{"compound": "Sc5AsSe5", "space_group": "C2/m", "method": "DFT-r2SCAN", "crystallographic density Dx [g/cm³]": 4.78, "ΔE vs. competing phases [meV per atom]": -3, "E_coh per atom [eV per atom]": 5.14, "electronic DOS g(EF) [per eV per atom]": 0.34}
{"compound": "BiOS", "space_group": "I4/mmm", "method": "r²SCAN+rVV10", "crystallographic density Dx [g/cm³]": 7.64, "ΔE vs. competing phases [meV per atom]": 81, "E_coh per atom [eV per atom]": 3.75}
{"compound": "LaFeRhSi2", "space_group": "I-4m2", "method": "DFT-r2SCAN", "crystallographic density Dx [g/cm³]": 6.81, "ΔE vs. competing phases [meV per atom]": 42, "E_coh per atom [eV per atom]": 5.46, "electronic DOS g(EF) [per eV per atom]": 0.58}
{"compound": "ScZr3N4", "space_group": "Cmmm", "method": "DFT-r2SCAN", "crystallographic density Dx [g/cm³]": 6.55, "ΔE vs. competing phases [meV per atom]": 8, "E_coh per atom [eV per atom]": 7.05, "electronic DOS g(EF) [per eV per atom]": 0.28}
{"compound": "Pr3GaSi3", "space_group": "Imm2", "method": "DFT-r2SCAN", "crystallographic density Dx [g/cm³]": 5.82, "ΔE vs. competing phases [meV per atom]": 5, "electronic DOS g(EF) [per eV per atom]": 0.43}
{"compound": "Mg8In", "space_group": "C2/m", "method": "DFT-r2SCAN", "crystallographic density Dx [g/cm³]": 2.53, "ΔE vs. competing phases [meV per atom]": 11, "E_coh per atom [eV per atom]": 1.83, "electronic DOS g(EF) [per eV per atom]": 0.34}
{"compound": "Pr3Rh2Sn7", "space_group": "Cmmm", "method": "DFT-r2SCAN", "crystallographic density Dx [g/cm³]": 8.00, "ΔE vs. competing phases [meV per atom]": 8, "electronic DOS g(EF) [per eV per atom]": 0.48}
{"compound": "Mg3Ag", "space_group": "P6_3/mmc", "method": "DFT-r2SCAN", "crystallographic density Dx [g/cm³]": 3.81, "ΔE vs. competing phases [meV per atom]": 19, "E_coh per atom [eV per atom]": 2.11, "electronic DOS g(EF) [per eV per atom]": 0.29}
{"compound": "ordered Mg0.75Cd0.25S", "space_group": "P-43m", "method": "r²SCAN+rVV10", "crystallographic density Dx [g/cm³]": 2.83, "ΔE vs. competing phases [meV per atom]": 43, "E_coh per atom [eV per atom]": 3.81}
{"compound": "Ba3Sc2F12", "space_group": "Immm", "method": "DFT-r2SCAN", "crystallographic density Dx [g/cm³]": 4.13, "ΔE vs. competing phases [meV per atom]": 83, "E_coh per atom [eV per atom]": 5.65}
{"compound": "bixbyite lutetium oxide", "method": "DFT-r2SCAN", "crystallographic density Dx [g/cm³]": 9.51, "ΔE vs. competing phases [meV per atom]": -601, "E_coh per atom [eV per atom]": 7.30, "measured": "density = 9.42 g/cm³ (bcc)"}
{"compound": "TmRuPO", "space_group": "P4/nmm", "method": "DFT-HSE06", "crystallographic density Dx [g/cm³]": 8.79, "ΔE vs. competing phases [meV per atom]": 19}